{"formula": "pristine Pt(111)", "case": "surface Pt atom (bonded to H and 9 Pt, and to Ge of the adsorbate; 0.1 Å above the adsorbate-free surface's top heavy atom; one of 3 alike) beside reacted GeH4 (split into GeH (on Pt) and 3 × H (on Pt)), coverage 0.94 per nm²", "xc": "r2SCAN+rVV10", "remark": "other products may be lower", "d_Pt-H [Å]": 1.83, "length of the shortest platinum–platinum bond [Å]": 2.79, "Pt-Pt bond length (max) [Å]": 2.87, "bond length between surface Pt and adsorbate Ge [Å]": 2.37}